Task: estimate the r2SCAN meta-GGA result for the (201̄) monoclinic Cu₂CoSc₈ surface (space group #12).
Answer: work function 3.37 eV

Task: estimate the r²SCAN+rVV10 result for the (112̄0) rhombohedral Hf₂Te₃ surface (space group #148).
Answer: work function 4.58 eV

Q: What does r2SCAN meta-GGA give for the (311̄) monoclinic Sc₂Dy₃S₇ surface (space group #12)?
A: The work function is 3.15 eV.

Task: estimate the r2SCAN meta-GGA result for the (303̄1) hexagonal Zn₂Pd₃Sr surface (space group #191).
Answer: work function 3.66 eV

Q: What does r2SCAN meta-GGA give for the (112) tetragonal Zn₂La₄O surface (space group #139)?
A: The work function is 3.17 eV.

Q: What does r2SCAN meta-GGA give for the (111) tetragonal CuHfSiAs surface (space group #129)?
A: The work function is 4.37 eV.

Q: What does r2SCAN meta-GGA give for the (211) fcc Pd surface?
A: The work function is 4.96 eV.
Experiment gives Pd (Fm-3m) a work function of 4.98 eV.

Q: What does r²SCAN+rVV10 give for the (112̄4) hexagonal PtBa surface (space group #194)?
A: The work function is 2.53 eV.

Task: estimate the r²SCAN+rVV10 result for the (111) monoclinic PdGdSi₃ surface (space group #10).
Answer: work function 4.19 eV

Task: estimate the r2SCAN meta-GGA result for the (301) surface of CaPd2As (space group Pnma).
Answer: work function 3.97 eV

Q: What does r2SCAN meta-GGA give for the (110) low-temperature Al₁₁Mn₄ surface?
A: The work function is 4.02 eV.

Task: estimate the GGA-PBEsol result for the (21-30) surface of LuCo3Be2 (space group P6/mmm).
Answer: work function 3.86 eV